Computed values

* LaScPd2Ge2 (P-3m1): r²SCAN resistivity times mean free path along worst axis 19.2 ×10⁻¹⁶ Ω m²
* tetragonal CaRhAuGa2 (P4/nmm): r²SCAN resistivity times mean free path along worst axis 22.1 ×10⁻¹⁶ Ω m²
* Ac3MnRe2N8 (P-3m1): r²SCAN resistivity times mean free path along worst axis 72.3 ×10⁻¹⁶ Ω m², spin polarisation of current -100 %
* monoclinic MnFe3Ni6 (P21/m): r²SCAN resistivity times mean free path along worst axis 14.4 ×10⁻¹⁶ Ω m², spin polarisation of current 77 %
* orthorhombic Ba6Pd2Pt (Pnnm): r²SCAN resistivity times mean free path along worst axis 78.5 ×10⁻¹⁶ Ω m²
* trigonal Pd3Au2Bi (P-3m1): r²SCAN resistivity times mean free path along worst axis 15.4 ×10⁻¹⁶ Ω m²
* orthorhombic V4WRu (Cmmm): r²SCAN resistivity times mean free path along worst axis 11.6 ×10⁻¹⁶ Ω m²
* orthorhombic Eu4Ge4O11 (Cmm2): r²SCAN resistivity times mean free path along worst axis 105 ×10⁻¹⁶ Ω m², spin polarisation of current -45 %
* orthorhombic Sc6Rh5In (Immm): r²SCAN resistivity times mean free path along worst axis 20.1 ×10⁻¹⁶ Ω m²
* monoclinic NiZn (C2/m): r²SCAN resistivity times mean free path along worst axis 9.89 ×10⁻¹⁶ Ω m²
* hexagonal Sc3PdAl3Si2 (P-62m): r²SCAN resistivity times mean free path along worst axis 28.5 ×10⁻¹⁶ Ω m²
* orthorhombic Pd4CuSb (Cmmm): r²SCAN resistivity times mean free path along worst axis 11.7 ×10⁻¹⁶ Ω m²
* hexagonal Ir2B (P63/mmc): r²SCAN resistivity times mean free path along worst axis 8.76 ×10⁻¹⁶ Ω m²
* tetragonal V2WRh9 (P4/mmm): r²SCAN resistivity times mean free path along worst axis 10.8 ×10⁻¹⁶ Ω m²
* tetragonal Y3RuPt2 (P4/mmm): r²SCAN resistivity times mean free path along worst axis 17.3 ×10⁻¹⁶ Ω m²
* tetragonal Ba2Pd4PtSb3 (P-4m2): r²SCAN resistivity times mean free path along worst axis 37.9 ×10⁻¹⁶ Ω m²
* tetragonal Sc5Ni2RhIn2 (P4/mbm): r²SCAN resistivity times mean free path along worst axis 24.3 ×10⁻¹⁶ Ω m²
* tetragonal Ti4Pt5Al (P4/mmm): r²SCAN resistivity times mean free path along worst axis 163 ×10⁻¹⁶ Ω m²
* monoclinic Au5Ge (C2): r²SCAN resistivity times mean free path along worst axis 19.0 ×10⁻¹⁶ Ω m²
* rhombohedral Y8SiTe3S3 (R-3m): r2SCAN+rVV10 resistivity times mean free path along worst axis 73.0 ×10⁻¹⁶ Ω m²
* tetragonal Pd9Ag2Au (P4/mmm): r²SCAN resistivity times mean free path along worst axis 8.01 ×10⁻¹⁶ Ω m², spin polarisation of current 6 %
* trigonal Ti3Fe2Co (P-3m1): r²SCAN resistivity times mean free path along worst axis 15.6 ×10⁻¹⁶ Ω m², spin polarisation of current 58 %
* rhombohedral CaNi12P6 (R-3m): r²SCAN resistivity times mean free path along worst axis 23.0 ×10⁻¹⁶ Ω m²
* orthorhombic La4PdPt3 (Pmm2): r²SCAN resistivity times mean free path along worst axis 19.9 ×10⁻¹⁶ Ω m²